Task: estimate the r2SCAN result for the (11-3) surface of SrBiO3 [P21/c] (on: cation) (remark: with the H2O split).
Answer: cation-site H2O adsorption energy -1.80 eV

Q: What does r2SCAN+rVV10 give for monoclinic Y2CaTe4 [#10]?
A: The ΔEf is -1.74 eV/atom.

Task: estimate the r2SCAN result for the (110) facet of monoclinic NbMg15Si16O48 [#8].
Answer: E_surf 0.95 J m-2

Task: estimate the r2SCAN+rVV10 result for the (510) facet of orthorhombic Rh3Cr2 [#63].
Answer: E_surf 2.65 J m-2